{"compound": "AlN(10-10), with one NH2 on each top Al and one H on each top N", "system": "reaction N-AlEt2* + NH3 → N-AlEt(NH2)* + C2H6 (co-reactant's ligand exchange; following N-H* + AlEt3 → N-AlEt2* + C2H6; the grafted Al is bonded to one N and one NH2 of the surface), 0.93 nm² cell", "method": "transition-state theory on rev-vdW-DF2//r²SCAN+rVV10", "remark": "r2SCAN+rVV10 missed its lab check on barriers; a higher saddle may lie on the way", "common logarithm of the rate constant in s⁻¹ for the adsorbed reactant to cross the barrier at 300 °C": 1.1, "common logarithm of the rate constant in s⁻¹ for the adsorbed reactant to cross the barrier at 400 °C": 2.7}
{"compound": "bare, unpassivated (0001) surface of the α polymorph of Al2O3", "system": "surface Al atom (bonded to 3 O, and to N of the adsorbate; 0.4 Å above the adsorbate-free surface's top heavy atom) beside intact adsorbed SiH2(NEt2)2, coverage 0.73 × 10¹⁴ cm⁻²", "method": "HSE06 ΔSCF on r²SCAN+rVV10 geometries", "remark": "its lab check passed, but had no case like this; partly dissociated, with a bond stretched by over 18%; its calibration, in a metal, may not carry over", "Al 2p3/2 core ionization energy (relative to the vacuum level of the surface with no adsorbate, calibrated using one experimental peak) [eV]": 78.27}
{"compound": "bare W(110)", "system": "MoCl5 adsorbed on a full inhibitor layer of dichlorodimethylsilane (bound by SiMe2Cl2 → SiC2H6* + 2 Cl*; 2.0 per nm²), less one molecule per cell,, 1.48 nm² cell", "method": "rev-vdW-DF2//r²SCAN+rVV10", "remark": "not checked against measurements; the inhibitors move aside, over an unknown barrier", "molecular ΔE_ads (negative for binding) [eV]": -6.11}
{"compound": "Br in place of one Si atom 4.5 Å below the Si-terminated hexagonal MoSi2(10-11) surface", "method": "RPBE on rescaled rev-vdW-DF2 geometries", "remark": "the same calculation in rev-vdW-DF2 missed its lab check on pure metals", "Br_Si defect formation energy with chemical potentials fixed by gas-phase HBr minus ½ H2 for Br and the elemental solid for Si [eV]": 4.86}
{"compound": "rutile germanium oxide", "space_group": "#136", "system": "substitutional fluorine on the oxygen site (FO), q = +1, defect density 1×10²⁰ cm⁻³, without phonon-carrier scattering, orientational average", "method": "HSE06 (partly with r²SCAN force constants) + T-matrix and Boltzmann transport", "remark": "the same calculation in r2SCAN missed its lab check on dopants that give free carriers", "κL (300 K, defect mass perturbation only) [W/mK]": 52.3}
{"compound": "amorphous In-Zn oxide (In:Zn = 1:2)", "system": "Zn atom (bonded to 4 O; 3.45 Å from the defect) at interstitial H (charge +1; as a hydroxyl; nearest metals Zn at 2.4 Å, Zn at 2.6 Å, Zn at 2.6 Å, In at 2.7 Å and In at 2.8 Å)", "method": "LAK on r²SCAN geometries", "remark": "such values missed their lab check; a learned potential made the glass", "C_Q (e²qQ/h) of ⁶⁷Zn [MHz]": 22.5}
{"compound": "wurtzite BeO", "space_group": "P63mc", "system": "interstitial Co, in the growth that favours it most, with chemical potentials relative to the elements of 0 eV for Co", "method": "r²SCAN with HSE06 band edges", "remark": "a lower state may be missing; not checked against measurements", "formation energy in the +1 charge state with the Fermi level at the valence band maximum [eV]": 3.40, "formation energy in the 0 charge state with the Fermi level at the valence band maximum [eV]": 9.90, "formation energy in the -1 charge state with the Fermi level at the valence band maximum [eV]": 16.95, "formation energy in the -2 charge state with the Fermi level at the valence band maximum [eV]": 25.76, "formation energy for EF in the middle of the band gap [eV]": 8.18}
{"compound": "zinc blende AlN with Er on 16.7% of the cation sites", "system": "stress-free, one quasi-random Al40Er8N48 cell", "method": "HSE06 on r²SCAN+rVV10 geometries", "remark": "not checked against measurements", "energy relative to the wurtzite-type (B4) structure [meV per formula unit]": 83.4}
{"compound": "the aqueous reaction HF + SiH(NH2)2(SiH3) → SiHF(NH2)2 + SiH4", "system": "undissociated molecules at 1 mol/L in pure water, no explicit solvent", "method": "r²SCAN-D4/SMD//B3LYP-D4", "remark": "checked against only a few measurements; the continuum hydrates HF too weakly", "ΔrG(25 °C) [kJ mol⁻¹]": -164.9}
{"compound": "SiF3CH3 adsorbed on Si-terminated NiSi2(111)", "method": "rev-vdW-DF2", "d_C–H of the adsorbed species [Å]": 1.10, "d_C–Si of the adsorbed species [Å]": 1.83, "d_Si–F of the adsorbed species [Å]": 1.59}
{"compound": "cubic indium sesquioxide", "system": "indium-site vacancy (VIn), most stable configuration of each charge state", "method": "HSE06", "remark": "the supercell may bias an open shell's anisotropy; not checked against measurements", "ΔE^f (q = 0, hydrostatic, ΔV/V0 = -1.5%) [meV]": 40, "ΔE^f (q = 0, hydrostatic, ΔV/V0 = +1.5%) [meV]": -57, "formation energy relative to the unstrained crystal at -2% biaxial strain in the (001) plane, most stable orientation, defect charge 0 [meV]": -53, "formation energy relative to the unstrained crystal at +2% biaxial strain in the (001) plane, most stable orientation, defect charge 0 [meV]": -212, "ΔE_form (-1% strain, uniaxial stress ∥ [110], q = 0, most stable orientation) [meV]": -65, "ΔE_form (+1% strain, uniaxial stress ∥ [110], q = 0, most stable orientation) [meV]": -62}
{"compound": "a Ga dangling bond (backed by three N) near the interface of SiO2 on GaN(1-100)", "system": "0.7 Å into the GaN from interface 2", "method": "HISS", "remark": "one site in one model; the same calculation in HSE06 failed its lab check on Si and SiC", "effective Hubbard correlation energy U of the defect at charge 0 [eV]": 1.01}
{"compound": "pair of neutral B and Rb atoms in vacuum", "system": "lowest electronic state found, positive when Rb carries the partial positive charge", "method": "scalar-relativistic r²SCAN", "dipole moment function μ(R) at R = 0.125 Å [D]": 0.72, "dipole moment function μ(R) at R = 0.15 Å [D]": 0.59, "dipole moment function μ(R) at R = 0.2 Å [D]": 0.49, "dipole moment function μ(R) at R = 0.25 Å [D]": 0.52, "dipole moment function μ(R) at R = 0.3 Å [D]": -0.37, "dipole moment function μ(R) at R = 0.35 Å [D]": -0.93}
{"compound": "an isolated pair of neutral Ba and Pb atoms", "system": "lowest electronic state found, head-on collision, by centre-of-mass energy", "method": "scalar-relativistic r²SCAN", "remark": "not checked against measurements", "distance of closest approach at 300 eV [Å]": 1.061, "distance of closest approach at 1000 eV [Å]": 0.794, "distance of closest approach at 3000 eV [Å]": 0.582}
{"compound": "Al transport along the Σ11 (113)/[1-10] symmetric tilt grain boundary in face-centred cubic Cu", "method": "r2SCAN", "remark": "this method missed its lab check", "segregation energy, E_seg, with respect to the most stable bulk site in Cu (negative for attraction) [eV]": -0.09}
{"compound": "h-BN-like ZnO with 25% Cd substitution on the cation sublattice, layers constrained to be planar", "system": "fully relaxed, single Zn36Cd12O48 SQS", "method": "r²SCAN+rVV10", "remark": "not checked against measurements", "energy relative to the wurtzite-type (B4) structure [meV per formula unit]": 93.7}